Simulation summary

r2SCAN run on YAuGa (P-6m2) finished: unscreened intraband plasma energy = 3.93 eV, lowest unscreened intraband plasma energy over electric-field directions = 3.72 eV, lowest plasmon energy = 12.79 eV, solar absorptance at zero transmittance = 45 %, daylight transmittance of a 10 nm film = 29 %, spectral width of the hyperbolic regime = 0.00 eV
r2SCAN run on HfCuZn11 (C2/m) finished: unscreened intraband plasma energy = 5.34 eV, lowest unscreened intraband plasma energy over electric-field directions = 4.57 eV, lowest plasmon energy = 12.95 eV, solar absorptance at zero transmittance = 36 %, daylight transmittance of a 10 nm film = 18 %, spectral width of the hyperbolic regime = 0.00 eV
r2SCAN run on Nb4Zn (C2/m) finished: unscreened intraband plasma energy = 4.71 eV, lowest unscreened intraband plasma energy over electric-field directions = 4.18 eV, lowest plasmon energy = 19.48 eV, localised surface plasmon Q factor (−ε_1/ε_2) for 633 nm light = 0.33, solar absorptance at zero transmittance = 32 %, daylight transmittance of a 10 nm film = 17 %
r2SCAN run on IrIn5 (Pmma) finished: unscreened intraband plasma energy = 4.79 eV, lowest unscreened intraband plasma energy over electric-field directions = 3.67 eV, lowest plasmon energy = 12.40 eV, localised surface plasmon Q factor (−ε_1/ε_2) for 633 nm light = 0.35, solar absorptance at zero transmittance = 33 %, daylight transmittance of a 10 nm film = 14 %
r2SCAN run on EuZrSe3 (Pnma) finished: unscreened intraband plasma energy = 0.49 eV, lowest unscreened intraband plasma energy over electric-field directions = 0.14 eV, lowest plasmon energy = 17.11 eV, solar absorptance at zero transmittance = 70 %, daylight transmittance of a 10 nm film = 54 %, spectral width of the hyperbolic regime = 0.00 eV
r2SCAN run on Li2MgTl (Fm-3m) finished: unscreened intraband plasma energy = 6.78 eV, lowest plasmon energy = 10.56 eV, solar absorptance at zero transmittance = 29 %, daylight transmittance of a 10 nm film = 13 %, average imaginary part of the interband relative permittivity (800–2500 nm) = 15
r2SCAN run on Tb3Cu4Ge4 (Immm) finished: unscreened intraband plasma energy = 3.20 eV, lowest unscreened intraband plasma energy over electric-field directions = 2.54 eV, lowest plasmon energy = 15.79 eV, solar absorptance at zero transmittance = 51 %, daylight transmittance of a 10 nm film = 28 %, spectral width of the hyperbolic regime = 0.00 eV
r2SCAN run on LaSc2Zn9 (R-3m) finished: unscreened intraband plasma energy = 4.05 eV, lowest unscreened intraband plasma energy over electric-field directions = 3.93 eV, lowest plasmon energy = 13.14 eV, localised surface plasmon Q factor (−ε_1/ε_2) for 633 nm light = 0.27, solar absorptance at zero transmittance = 38 %, daylight transmittance of a 10 nm film = 28 %
r2SCAN run on ScTaAl2 (P4/mmm) finished: unscreened intraband plasma energy = 4.09 eV, lowest unscreened intraband plasma energy over electric-field directions = 2.73 eV, lowest plasmon energy = 16.98 eV, solar absorptance at zero transmittance = 43 %, daylight transmittance of a 10 nm film = 23 %, spectral width of the hyperbolic regime = 0.00 eV
r2SCAN run on Sc6Pd5Al (Cmmm) finished: unscreened intraband plasma energy = 4.55 eV, lowest unscreened intraband plasma energy over electric-field directions = 4.23 eV, lowest plasmon energy = 12.37 eV, localised surface plasmon Q factor (−ε_1/ε_2) for 633 nm light = 0.48, solar absorptance at zero transmittance = 41 %, daylight transmittance of a 10 nm film = 50 %
r2SCAN run on BaLaPt2 (P4/mmm) finished: unscreened intraband plasma energy = 4.50 eV, lowest unscreened intraband plasma energy over electric-field directions = 3.78 eV, lowest plasmon energy = 11.24 eV, solar absorptance at zero transmittance = 51 %, daylight transmittance of a 10 nm film = 25 %, spectral width of the hyperbolic regime = 0.00 eV
r2SCAN run on MnFeB2 (Pmn21) finished: unscreened intraband plasma energy = 4.00 eV, lowest unscreened intraband plasma energy over electric-field directions = 3.24 eV, localised surface plasmon Q factor (−ε_1/ε_2) for 633 nm light = 0.07, solar absorptance at zero transmittance = 43 %, daylight transmittance of a 10 nm film = 23 %, spectral width of the hyperbolic regime = 0.00 eV